DFT results

crystal; symmetry; method; remark; formation energy per atom [eV atom⁻¹]
SrIrCoB2; I-4m2; AM05; doubtful: it includes the strain energy of another functional's geometry; -0.41